Simulation summary

trigonal ordered NbMoS₃.₅Se₀.₅ [P3m1], neutral point defect V_S (site 6 of 7), 36-atom host supercell by HSE06+D3(BJ) → density of states within about 0.4 eV of the Fermi level 0.307 states/eV per atom
AlB2-type YSi₂ by vdW-DF-C09 → density of states within about 0.4 eV of the Fermi level 0.521 states/eV per atom
monoclinic Au2 Ca5 [C2/c] by DFT-PBEsol → density of states within about 0.4 eV of the Fermi level 0.831 states/eV per atom
orthorhombic Pd4 Sc3 Ti1 [Fmmm] by DFT-PBEsol → density of states within about 0.4 eV of the Fermi level 0.964 states/eV per atom
tetragonal Ca1 Ga1 Ge1 Rh2 [I4mm], neutral point defect V_Rh, 25-atom host supercell by DFT-r2SCAN → density of states within about 0.4 eV of the Fermi level 0.452 states/eV per atom
Pd7Cu [Fm-3m] by DFT-r2SCAN (remark: doubtful) → density of states within about 0.4 eV of the Fermi level 1.334 states/eV per atom
BaV2P2 [I4/mmm], Mo substituting for V, 1 in 10 by DFT-HSE06 → density of states within about 0.4 eV of the Fermi level 0.434 states/eV per atom
V3Mo5N8 [P-6m2], Ti substituting for V (site 1 of 2), 16.7% Ti by DFT-HSE06 (remark: doubtful: the cells may be in different spin or electronic states, so their differences needn't come from the stated change) → density of states within about 0.4 eV of the Fermi level 0.263 states/eV per atom
trigonal C4 Si1 Ta1 Ti2 [P3m1] by r2SCAN+rVV10 → density of states within about 0.4 eV of the Fermi level 0.227 states/eV per atom
Ni6In2N [Fm-3m], neutral N vacancy, 36-atom cell by DFT-HSE06 (remark: doubtful: the average over energy may be far from the value at the Fermi level itself, and can even change the other way) → density of states within about 0.4 eV of the Fermi level 0.366 states/eV per atom
ScHfPt4Si2 [Amm2] by DFT-HSE06 → density of states within about 0.4 eV of the Fermi level 0.235 states/eV per atom
tetragonal Co9 Se8 [I4/mmm] by WC → density of states within about 0.4 eV of the Fermi level 0.551 states/eV per atom
monoclinic C6 Nb1 Zr5 [C2/m], neutral point defect Bᵢ, 36-atom host supercell by rev-vdW-DF2 → density of states within about 0.4 eV of the Fermi level 0.234 states/eV per atom
tetragonal N4 Y1 Zr4 [I4/m] by DFT-r2SCAN → density of states within about 0.4 eV of the Fermi level 0.332 states/eV per atom
rhombohedral Mg1 O6 Rh1 Sr2 [R-3] by DFT-HSE06 (remark: not the ground state) → density of states within about 0.4 eV of the Fermi level 0.023 states/eV per atom, spin polarisation near the Fermi level -98.60 %, largest spin moment on one atom 1.461 μB
monoclinic B4 Ir3 Rh3 Sc2 [P2/m] by BLYP → density of states within about 0.4 eV of the Fermi level 0.441 states/eV per atom
tetragonal Mo3 V5 [P4/mmm], point defect Nb_Mo (site 2 of 2), 1 of 12 replaced by HSEsol → density of states within about 0.4 eV of the Fermi level 0.896 states/eV per atom
rhombohedral Ag1 Ir1 Ni2 O6 [R3] by PBEsol+SOC → density of states within about 0.4 eV of the Fermi level 0.741 states/eV per atom, largest spin moment on one atom 0.656 μB, largest orbital moment on one atom, in size 0.052 μB
B20 PtAl, point defect Ir_Al, 1 of 32 replaced by WC → density of states within about 0.4 eV of the Fermi level 0.275 states/eV per atom
tetragonal Rh1 Sn1 Ta4 [I422] by optB88-vdW → density of states within about 0.4 eV of the Fermi level 0.881 states/eV per atom
A15 Mo₃Si, point defect Nb_Si, 25% Nb-doped by WC → density of states within about 0.4 eV of the Fermi level 0.566 states/eV per atom
orthorhombic Ba1 Ge1 Pd3 [Imma], point defect Ga_Ge, 1 of 6 replaced by DFT-r2SCAN → density of states within about 0.4 eV of the Fermi level 0.372 states/eV per atom
tetragonal Cu1 Hf1 Pd1 [P4/nmm], point defect Ag_Pd, 1 of 8 replaced by DFT-r2SCAN → density of states within about 0.4 eV of the Fermi level 0.300 states/eV per atom
tetragonal ordered Ba₂.₅Sr₀.₅Mg₂ [P4/mmm], point defect Ca_Ba (4-fold site), 1 of 20 replaced by DFT-r2SCAN → density of states within about 0.4 eV of the Fermi level 1.002 states/eV per atom